{"compound": "BaCuAl3Si3O12", "space_group": "P-3", "method": "r2SCAN meta-GGA", "magnetic moment per atom [Bohr magnetons per atom]": 0.00}
{"compound": "Zn2Ti3O8", "space_group": "P63mc", "method": "HSE06 hybrid DFT", "magnetic moment per atom [Bohr magnetons per atom]": 0.00}
{"compound": "AlTlNaKF6", "space_group": "F-43m", "method": "r2SCAN meta-GGA", "magnetic moment per atom [Bohr magnetons per atom]": 0.00}
{"compound": "La16Ir15SbO48", "space_group": "P-1", "method": "r²SCANh", "magnetic moment per atom [Bohr magnetons per atom]": 0.00}
{"compound": "Mg2SeS", "space_group": "I-42d", "method": "r2SCAN meta-GGA", "magnetic moment per atom [Bohr magnetons per atom]": 0.00}
{"compound": "DyTlTe2", "space_group": "R-3m", "method": "r²SCAN+rVV10", "remark": "4f moments left out", "magnetic moment per atom [Bohr magnetons per atom]": 0.00}
{"compound": "NiMg3O4", "space_group": "Cmcm", "method": "r²SCAN+U", "magnetic moment per atom [Bohr magnetons per atom]": 0.00}
{"compound": "CrHf2Sc6C8", "space_group": "P-31m", "method": "r2SCAN meta-GGA", "magnetic moment per atom [Bohr magnetons per atom]": 0.00}